2H-WSe$_2$, B-for-W substitution (B$_{W}$) by r²SCAN+rVV10 with HSE06 band edges (remark: further charges may be stable) -> transition level above valence band (0/-1) 0.61 eV, transition level below conduction band (0/-1) 0.89 eV
CuPt-type InGaAs$_2$(01$\bar{1}$8) slab, terminated by As over InGaAs, from the bulk band edges by r²SCAN+rVV10 -> ionization energy 5.0 eV
V2O5 [Pnma], (001) surface, ending in V over 2 O (out of VO2), O, V (out of VO2) and 2 O by r²SCAN+rVV10 -> empty surface states below conduction bottom 0.14 eV, tensile surface stress averaged over directions -0.7 N/m
2H-MoS$_2$, P–Nb defect pair (P$_{S}$–Nb$_{Mo}$) by r2SCAN -> binding energy (positive if they attract) (Nb_Mo(-1) + P_S(-1) → Nb_Mo–P_S(-2)) -0.69 eV